wurtzite Al0.75Sc0.25N carrying Ca on the cation sublattice at 2.08% site occupancy and O on the anion sublattice at 2.08% site occupancy, stress-free, one quasi-random Al35Sc12CaN47O cell, uniform polarization reversal through the layered hexagonal structure / HSE06 on r²SCAN+rVV10 geometries / computed E_gap (at the transition state): 3.1 eV
surface reaction MoBr2_ads → MoBr_ads + Br_ads on tetragonal MoSi2(110) terminated by both Mo and Si atoms / rev-vdW-DF2 / molybdenum-bromine distance in the activated complex (bond being broken): 3.48 Å / magnitude of the TS imaginary frequency with the slab atoms held fixed: 46 cm⁻¹ / net atomic Bader charges summed over the adsorbate in the transition state: -0.78 e / zero-point energy correction to the forward activation energy: -0.02 eV
ordered AlSb0.5As0.5 (space group P-4m2, #115), Mn_i, an ordered alloy, with the pure elements as reservoirs / rev-vdW-DF2 with HSE06 band edges (remark: a lower state may be missing; not checked against measurements) / E_form (E_F at midgap): 1.69 eV / energetically most favorable charge state, Fermi level halfway between VBM and CBM: 1 e
CH3NCH2 adsorbed on Si-terminated NbSi2(10-12) precovered with 5.9 N per nm², 1.53 nm² cell / RPBE//rev-vdW-DF2 (remark: the same calculation in rev-vdW-DF2 missed its lab check on clean surfaces; the surface itself rearranges; the layer rearranges into a lower form than its reference) / adsorbate binding energy (negative = attractive): -1.05 eV / weakening of adsorption relative to the clean surface (positive if weaker): -0.18 eV
amorphous GaZnO_x (Ga/Zn = 2/1), O atom (bonded to 3 Ga; 2.54 Å from the defect) at an O vacancy holding two H (charge 0; as two H on metals; the missing O was bonded to 2 Ga and 2 Zn; nearest metals Zn at 1.7 Å, Ga at 2.0 Å, Ga at 2.2 Å, Zn at 2.4 Å and Zn at 3.5 Å) / DFT (r2SCAN) (remark: such values missed their lab check; a learned potential made the glass) / C_Q (e²qQ/h) of ¹⁷O: 5.72 MHz / asymmetry parameter η of the electric field gradient tensor: 0.46
reaction of Si(NH2)F2-NHSiH3 (cluster model of silicon nitride) with HO2⁻ in water that cleaves the Si-N bond of the cluster while leaving the O-O bond of HO2⁻ intact, 3 further explicit waters, etchant at 1 mol/L, associative path / PBE0-D3(BJ)/SMD//B3LYP-D4 (remark: this method missed its lab check) / ΔG(separated reactants → adduct IM3) at 25 °C: -35.4 kJ mol⁻¹ / G_rel of the 4th TS (H transfer, 25 °C, zero at separated reactants): -22.8 kJ mol⁻¹ / ΔG_IM4 relative to the sum of the isolated reactants (adduct, T = 25 °C): -28.6 kJ mol⁻¹ / Gibbs free energy of the fifth transition state (Si–N bond cleavage) relative to the separated reactants at 25 °C: -3.0 kJ mol⁻¹ / Gibbs free energy change from the separated reactants to the product complex at 25 °C: -44.9 kJ mol⁻¹
β-gallium sesquioxide, C_O-Hf_Ga pair, charge -1, on the Ga site with 6 O at 1.94 to 2.08 Å and the O site with 4 Ga at 1.87 to 2.08 Å / DFT (r2SCAN) (remark: such values missed their lab check) / mean initial-state O 1s binding energy shift of 2 atoms at 3.2 Å from the defect centre, relative to the pristine crystal: -0.53 eV / mean initial-state O 1s binding energy shift of 2 atoms at 3.8 Å from the defect centre, relative to the pristine crystal: -0.56 eV / initial-state O 1s core-level shift ΔE_B with respect to the perfect crystal for the atom at 4.0 Å from the defect centre: -0.57 eV
Ru2Al3 (space group I4/mmm), Nb on Al's site, the lowest of the inequivalent sites / PBEsol on r²SCAN geometries (remark: not checked against measurements) / Nb impurity formation energy, referenced to bulk Nb and bulk Al: 0.14 eV
inward diffusion of F at the Si/Ti-terminated C54-TiSi2(131) surface, axes a < b < c, the most weakly bound atom of an adsorbed layer of 5.4 F atoms/nm² (4 per cell), with the others left on the surface, from its most stable site on the surface to that up to 2.15 Å deep / r²SCAN+rVV10 + harmonic transition-state theory on rescaled rev-vdW-DF2 geometries and vibrations (remark: not checked against measurements; the saddle leads to a state with a displaced host atom) / log₁₀ rate constant (s⁻¹) at 200 °C: -15.4 / log₁₀ rate constant (s⁻¹) at 300 °C: -10.6 / log₁₀ rate constant (s⁻¹) at 400 °C: -7.1
Pca2_1 Hf0.5Zr0.5O2:(La,Gd) with 6.25% La and 6.25% Gd on the cation sublattice and 3.12% charge-compensating V_O on the O sublattice, stress-free, one quasi-random Hf14Zr14La2Gd2O62 cell / hybrid DFT (HSE06) / ⟨ε^S⟩, static relative permittivity: 24.4 / long-axis (a) static dielectric constant, strain-clamped: 21.0 / ε_22(0), electronic plus ionic, at fixed strain: 24.9 / static k value along the polar c axis at fixed strain: 27.3
intermediate of the gas-phase ligand exchange Ta((CH3)3CN)(N(CH3)2)3 + BH3 → TaH((CH3)3CN)(N(CH3)2)2 + BH2N(CH3)2, singlet, with both the old and the new bonds / PBE0-D3(BJ)//ωB97X-D3(BJ) (remark: not checked against measurements) / H_rel (298 K, separated reactants as zero): -200.6 kJ mol⁻¹
ScAl7N8 (space group Cm), Cd on Sc's site, an ordered alloy, in the growth that favours it most, with chemical potentials relative to the elements of 0 eV for Cd and -3.33 eV for Sc / r²SCAN with HSE06 band edges (remark: the host itself is unstable; the chemical potentials are unsure; not checked against measurements) / formation energy in the -1 charge state with the Fermi level at the valence band maximum: 4.46 eV / E_form (E_F at midgap): 1.79 eV